{"compound": "ZrVN2", "space_group": "Pmma, #51", "method": "SevenNet-0 (machine-learned potential)", "formation energy [eV/atom]": -1.20}
{"compound": "HfWRuC", "space_group": "P-6m2, #187", "method": "DFT-HSE06", "formation energy [eV/atom]": -0.29}
{"compound": "Cs3AuI2", "space_group": "I4/mmm, #139", "method": "MACE-MPA-0 (machine-learned potential)", "formation energy [eV/atom]": -1.23}
{"compound": "ordered In0.8Ga0.2P0.8As0.2", "space_group": "I-4m2, #119", "method": "DFT-r2SCAN", "formation energy [eV/atom]": -0.38}
{"compound": "Zr3RuAl3Sn2", "space_group": "P-62m, #189", "method": "optB88-vdW", "remark": "doubtful: it includes the strain energy of another functional's geometry", "formation energy [eV/atom]": -0.44}
{"compound": "MgCu4Sn", "space_group": "F-43m", "method": "rSCAN", "remark": "doubtful: it includes the strain energy of another functional's geometry", "formation energy [eV/atom]": -0.12}
{"compound": "Hg3MgSe2Te2", "space_group": "R3m", "method": "PET-MAD-S 1.6 (machine-learned potential)", "formation energy [eV/atom]": -0.49}
{"compound": "Pt2ZnGa2", "space_group": "P-3m1", "method": "RPA@r2SCAN", "formation energy [eV/atom]": -0.61}
{"compound": "CuInPbTe3Se", "space_group": "P1, #1", "method": "r2SCAN+SOC", "remark": "doubtful: it includes the strain energy of another functional's geometry", "formation energy [eV/atom]": -0.26}
{"compound": "GaB2NAs2", "space_group": "P3m1, #156", "method": "DFT-HSE06", "remark": "doubtful: it includes the strain energy of another functional's geometry", "formation energy [eV/atom]": -0.26}
{"compound": "Rb2Zn2H4ClF", "space_group": "I4/mmm, #139", "method": "DFT-PBEsol", "formation energy [eV/atom]": -0.61}
{"compound": "ZrTiPd", "space_group": "P4/nmm, #129", "method": "rev-vdW-DF2", "formation energy [eV/atom]": -0.46}
{"compound": "Pd6InSn", "space_group": "Fm-3m, #225", "method": "GAM", "formation energy [eV/atom]": -0.57}
{"compound": "In2SeBr3Cl", "space_group": "Fmm2", "method": "DFT-PBEsol", "formation energy [eV/atom]": -0.52}
{"compound": "CaZrGeO5", "space_group": "C2/c", "method": "DFT-r2SCAN", "formation energy [eV/atom]": -2.98}
{"compound": "titanite-type CaGe2O5", "space_group": "C2/c, #15", "method": "r2SCAN+rVV10", "formation energy [eV/atom]": -2.35}
{"compound": "ScRhAg2", "space_group": "I4/mmm, #139", "method": "PET-OMat-S (machine-learned potential)", "formation energy [eV/atom]": -0.40}
{"compound": "Bi2Sc2AlN5", "space_group": "R3m, #160", "method": "optB86b-vdW", "remark": "doubtful: it includes the strain energy of another functional's geometry", "formation energy [eV/atom]": -0.71}
{"compound": "ordered Mg0.2Zn0.8S0.2Se0.8", "space_group": "R3m, #160", "method": "GAM", "formation energy [eV/atom]": -0.61}
{"compound": "Zr2SnPtSe8", "space_group": "P3m1, #156", "method": "TM", "remark": "doubtful: it includes the strain energy of another functional's geometry", "formation energy [eV/atom]": -0.90}
{"compound": "MnTl12", "space_group": "Im-3", "method": "SevenNet-l3i5 (machine-learned potential)", "formation energy [eV/atom]": 0.12}
{"compound": "WCu4", "space_group": "I4/m, #87", "method": "DFT-r2SCAN", "formation energy [eV/atom]": 0.40}
{"compound": "LiRuCl6", "space_group": "R-3, #148", "method": "SevenNet-l3i5 (machine-learned potential)", "remark": "not the ground state", "formation energy [eV/atom]": -0.75}
{"compound": "ordered PtSe1.2Te0.8", "space_group": "P3m1, #156", "method": "r2SCAN+D3(BJ)", "formation energy [eV/atom]": -0.42}